{"formula": "tetragonal copper indium aluminum sulfide Cu2InAlS4", "sg": "I-4", "case": "+1% isotropic strain within the (001) plane", "xc": "PET-OMat-S (machine-learned potential)", "average volume per atom [A^3/atom]": 20.3}